GGA-PBEsol run on CdIn2SiO6 (R-3) finished: bulk modulus = 158 GPa
GGA-PBEsol run on ZnGa2Se2 (R-3m) finished: bulk modulus = 21 GPa
AM05 run on BaAgSn3 (I4mm) finished: bulk modulus = 49 GPa
HSE run on InZr6Al intermetallic (P4/mmm, #123) finished: bulk modulus = 102 GPa
SevenNet-0 (machine-learned potential) run on V3Nb3Pt2 intermetallic (R32, #155) finished: bulk modulus = 201 GPa
GGA-PBEsol run on Na3ClF2 (P-3m1, #164) finished: bulk modulus = 38 GPa
PET-MAD-S 1.6+D3(BJ) (machine-learned potential) run on barium strontium molybdenum oxide Ba2SrMoO6 (Fm-3m, #225) finished: bulk modulus = 41 GPa
GGA-PBEsol run on Hg4TeSe3 (P-43m) finished: bulk modulus = 49 GPa